1. VN (space group P-6m2), dissolved Cr, rich limits set by the pure elements or spontaneous vacancies, ignoring other compounds: PBEsol on r2SCAN geometries (remark: the same calculation in r2SCAN missed its lab check) equilibrium activation energy Q for diffusion via V vacancies in the V-rich limit, measured from its lowest-energy site 7.65 eV, equilibrium activation energy for diffusion by the V vacancy mechanism, relative to its most stable site (N-rich limit) 4.89 eV